| crystal | case | functional | remark | bulk modulus (Voigt–Reuss–Hill average) [GPa] | shear modulus G (VRH) [GPa] |
|---|---|---|---|---|---|
| tetragonal (P42/nmc) Hf0.5Zr0.5O2 with Sc on 6.25% of the cation sites and H on 3.12% of the anion sites | stress-free, one quasi-random Hf15Zr15Sc2O62H2 cell | r2SCAN+rVV10 | not checked against measurements | 179 | 66 |
| polar orthorhombic (Pca21) Hf0.5Zr0.5O2 with Y on 12.5% of the cation sites and F on 6.25% of the anion sites | stress-free, one quasi-random Hf14Zr14Y4O60F4 cell | LDA | not checked against measurements | 221 | 104 |
| polar orthorhombic Pca2_1 phase of ZrO₂ with 12.5% of its cations replaced by Al clustered on neighbouring sites and 3.12% of its O sites vacant for charge compensation | unstrained Zr₂₈Al₄O₆₂ supercell | PBEsol | not checked against measurements; uncertain, as one strain is very soft | 160 | 79 |
| polar orthorhombic (Pca21) HfO2 with Sr on 6.25% of the cation sites and W on 6.25% of the cation sites | stress-free, one quasi-random Hf28Sr2W2O64 cell | HSE06 | not checked against measurements | 177 | 99 |
| polar orthorhombic (Pca21) HfO₂ with Y on 12.5% of the cation sites and compensating vacancies on 3.12% of the O sites, with the dopants filling adjacent cation planes in turn, normal to the polar phase's b axis | unstrained Hf₂₈Y₄O₆₂ supercell | r2SCAN | not checked against measurements | 203 | 97 |
| monoclinic P21/c Hf₀.₅Zr₀.₅O₂ with 6.25% cation-site Tm doping and 1.56% of O sites vacant for charge compensation | σ = 0, single SQS configuration, Hf₁₅Zr₁₅Tm₂O₆₃ | r2SCAN+rVV10 | not checked against measurements | 191 | 93 |
| HfO₂ (polar orthorhombic, No. 29) doped with Al on 3.12% of cation sites and H on 1.56% of anion sites | σ = 0, single SQS configuration, Hf₃₁AlO₆₃H | r2SCAN | not checked against measurements | 212 | 113 |
| o-Hf₀.₅Zr₀.₅O₂ (Pca2_1) anion-doped with Se on 6.25% of the anion sublattice | σ = 0, single SQS configuration, Hf₁₆Zr₁₆O₆₀Se₄ | r2SCAN+rVV10 | not checked against measurements | 193 | 77 |